Calculated properties

orthorhombic Mn$_{2}$FeCo$_{3}$Ni$_{6}$ (space group Pmm2)
functional: DFT (PBE)
length of lattice vector a: 3.547 Å
lattice constant b: 3.549 Å
unit cell dimension c: 10.71 Å

orthorhombic Pt$_{2}$GeSi (space group Pmma), neutral Ge monovacancy, 32 atoms per supercell, pure elements as reference
functional: DFT (r2SCAN)
remark: doubtful: it includes the strain energy of another functional's geometry
ΔE$_{f}$: 0.28 eV

trirutile MgTa$_{2}$O$_{6}$, (001) face, 18.4 Å thin film
functional: DFT (PBEsol)
mean NN distance: 1.940 Å
film thickness (nucleus to nucleus): 17.66 Å
minimum nearest-neighbour distance: 1.852 Å

GeSSe (space group P3m1), neutral S vacancy (site 2 of 2), 24-atom cell
functional: PBE+D3(BJ)
mean radial shift ⟨Δr⟩ of the defect's first neighbours (negative if inward): 0.088 Å
greatest distance moved by any host atom: 0.303 Å

trigonal HfSe$_{2}$ (space group P-3m1), neutral Se monovacancy, biaxially strained by -1.5% in the (0001) plane, supercell of 27 atoms, hafnium-rich
functional: PET-OMAD-S (machine-learned potential)
remark: doubtful: it includes the strain energy of another functional's geometry
ΔE$_{f}$: 0.96 eV

spinel CdIn$_{2}$O$_{4}$, neutral Cd monovacancy, supercell size: 28 atoms
functional: DFT (PBE)
net spin magnetization integrated over the cell: 2 Bohr magnetons
maximum spin magnetic moment on a single atom: 0.436 Bohr magnetons

Cd4Zn2Te3S3 (space group C2)
functional: DFT (PBEsol)
orientationally averaged effective hole mass (harmonic average): 0.185 m₀
Voigt–Reuss–Hill shear modulus: 18.35 GPa
isotropic Young's modulus in the Voigt–Reuss–Hill (VRH) scheme: 49.35 GPa
ω$_{max}$(Γ) of the simulation cell: 277.4 1/cm
formation energy referenced to the C2 phases of Cd$_{2}$ZnTe$_{3}$ and Cd$_{2}$ZnS$_{3}$: 44.25 meV per atom
Hill-averaged Poisson ratio: 0.344

rhombohedral Ge$_{13}$Si (space group R3m), neutral Ge monovacancy (site 10 of 13), supercell size: 42 atoms
functional: DFT (r2SCAN)
mean radial shift ⟨Δr⟩ of the defect's first neighbours (negative if inward): -0.337 Å
greatest distance moved by any host atom: 0.365 Å

tetragonal Sc$_{3}$InAlN$_{5}$ (space group I4mm), C atom occupying a N lattice site (next to 4 In and 2 Sc), 20% C doping
functional: DFT (LDA)
calculated E$_{LUMO}$ − E$_{HOMO}$: 0.000 eV

NiSi, film with its surfaces parallel to the (001) planes, ~11 Å thick, outermost Ni replaced by Pt
functional: DFT (LDA)
vacuum work function: 4.83 eV

monoclinic Bi$_{3}$SbSe$_{3}$Te$_{3}$ (space group Cm)
functional: PBE+D3(BJ)
remark: doubtful: the gap is so narrow that the bands may be inverted
effective mass of electrons: 0.13 m₀

RhPtAl2 (space group P4/mmm), (110) surface, 11.0 Å film
functional: DFT (LDA)
DOS within ~0.2 eV of E$_{F}$: 0.348 states/eV per atom

Mo6CoIr (space group Pm-3)
functional: SCAN
DOS within ~0.4 eV of E$_{F}$: 0.975 states/eV per atom
spin polarization around the Fermi energy: -6.77 %
maximum spin magnetic moment on a single atom: 1.820 Bohr magnetons

WC-type NbN, (11-20) face, 7.3 Å thin film
functional: r2SCAN+SOC
vacuum work function: 4.11 eV
observed: NbN (phase not stated): work function = 3.92 eV

rhombohedral Al$_{2}$PAs (space group R3m), neutral Al interstitial, supercell size: 28 atoms
functional: DFT (PBE)
remark: doubtful
net spin magnetization integrated over the cell: 0.382 Bohr magnetons
maximum spin magnetic moment on a single atom: 0.009 Bohr magnetons

rhombohedral InBP$_{2}$ (space group R3m), (11-20) face, 3.6 Å thin film
functional: DFT (PBE)
remark: doubtful: it includes the strain energy of another functional's geometry
γ$_{surf}$: 0.08 J/m2